Simulation summary

At the PET-OMAD-S (machine-learned potential) level, rhombohedral ZnSiN₂ (zinc silicon nitride) [R3m, #160] shows a G_VRH of 93.77 GPa, an E_VRH of 240.2 GPa, an elastic stiffness constant C11 of 330.7 GPa, an elastic stiffness constant C12 of 112.0 GPa, an elastic stiffness constant C13 of 97.43 GPa and an elastic stiffness constant C33 of 368.2 GPa.
According to PBEsol, tetragonal ordered CdTe₀.₅S₀.₅ [P4̄m2, #115] has a G_VRH of 14.89 GPa, an E_VRH of 40.65 GPa, a maximum zone-centre vibrational frequency of the computational cell of 252.5 cm⁻¹, a mixing energy relative to CdTe and CdS in the F4̄3m structure of 37.28 meV atom⁻¹, a Poisson's ratio (Voigt–Reuss–Hill average) of 0.365 and a polycrystalline P-wave velocity of 3.578 km/s.
At the PBEsol level, lonsdaleite (carbon) [P6₃/mmc, #194] shows a G_VRH of 533.5 GPa, an E_VRH of 1148 GPa, an elastic stiffness constant C11 of 1218 GPa, an elastic stiffness constant C12 of 107.6 GPa and an elastic stiffness constant C13 of 17.20 GPa. As measured, C (cubic, Fd-3m) has a shear modulus of 532.23 GPa (298 K, quasi-isotropic). As measured, C (phase not stated) has a Young's modulus of 1030 GPa (single crystal, carbon whisker, 2-10 micron, along whisker axis).
According to PBEsol, rock-salt KBr [Fm-3m] has a G_VRH of 8.32 GPa, an E_VRH of 21.29 GPa, an elastic stiffness constant C11 of 38.61 GPa, an elastic stiffness constant C12 of 4.81 GPa and an elastic stiffness constant C44 of 4.96 GPa. When it is measured, the shear modulus is 7.86 GPa (rock salt, 300 K, Hill average of single-crystal constants, ultrasonic pulse), the Young's modulus is 26.9 GPa (cubic, single crystal), the C11 is 34.68 GPa (NaCl type, single crystal, 298 K, adiabatic), the C12 is 5.6 GPa (rocksalt) and the C44 is 5.1 GPa (NaCl structure, 298 K, adiabatic).
According to PBEsol+D3(BJ), tetragonal Mg1 O2 Sr1 [P4/mmm, #123] has a G_VRH of 80.49 GPa, an E_VRH of 196.7 GPa, a Poisson's ratio (Voigt–Reuss–Hill average) of 0.222, a polycrystalline P-wave velocity of 7.161 km/s, a shear sound speed (polycrystalline) of 4.282 km/s and a Θ_D (elastic) of 590.9 K.
At the PBEsol level, rhombohedral Li1 S2 Sc1 [R3̄m, #166] (uniaxial strain ε = +2.25% along [11̄00]) shows a G_VRH of 38.64 GPa, an E_VRH of 94.42 GPa, a strain energy of 3.246 meV atom⁻¹, a tension-positive uniaxial stress of 2.722 GPa and a Poisson's ratio (Voigt–Reuss–Hill average) of 0.222.
According to PBEsol, orthorhombic Hf1 Pt1 Si1 [Pnma, #62] has a G_VRH of 111.4 GPa, an E_VRH of 283.9 GPa, a Poisson's ratio (Voigt–Reuss–Hill average) of 0.274, a polycrystalline P-wave velocity of 5.037 km/s, a shear sound speed (polycrystalline) of 2.809 km/s and a Θ_D (elastic) of 371.5 K.
At the PBEsol level, CaAl2Si2-type BaMg2As2 [P-3m1] shows a G_VRH of 35.00 GPa, an E_VRH of 84.84 GPa, an elastic stiffness constant C11 of 92.99 GPa, an elastic stiffness constant C12 of 27.50 GPa and an elastic stiffness constant C13 of 27.31 GPa.
According to SevenNet-0 (machine-learned potential), orthorhombic Bi1 La1 Sr1 [Imm2, #44] has a G_VRH of 11.42 GPa, an E_VRH of 30.84 GPa, a maximum zone-centre vibrational frequency of the computational cell of 111.3 cm⁻¹, a mixing energy relative to Sr₂Bi and La₂Bi in the I4/mmm structure of 62.31 meV atom⁻¹, a Poisson's ratio (Voigt–Reuss–Hill average) of 0.350 and a polycrystalline P-wave velocity of 2.764 km/s.
At the PET-OMAD-S (machine-learned potential) level, 2H-copper scandium oxide [P6₃/mmc, #194] shows a G_VRH of 30.48 GPa, an E_VRH of 85.38 GPa, an elastic stiffness constant C11 of 202.3 GPa, an elastic stiffness constant C12 of 77.66 GPa, an elastic stiffness constant C13 of 103.0 GPa and an elastic stiffness constant C33 of 378.6 GPa.
At the PET-OMAD-S (machine-learned potential) level, tetragonal C1 N1 Ta1 Ti1 [P4/mmm, #123] shows a G_VRH of 162.3 GPa, an E_VRH of 410.2 GPa, an elastic stiffness constant C11 of 494.4 GPa, an elastic stiffness constant C12 of 236.5 GPa, an elastic stiffness constant C13 of 126.3 GPa and an elastic stiffness constant C33 of 636.4 GPa.
At the PBE+D3(BJ) level, trigonal Ge1 S1 Se1 [P3m1, #156] (uniaxial strain ε = -0.5% along [0001]) shows a G_VRH of 22.04 GPa, an E_VRH of 55.93 GPa, an elastic stiffness constant C11 of 125.2 GPa, an elastic stiffness constant C12 of 43.07 GPa, an elastic stiffness constant C13 of 18.79 GPa and an elastic stiffness constant C33 of 34.03 GPa.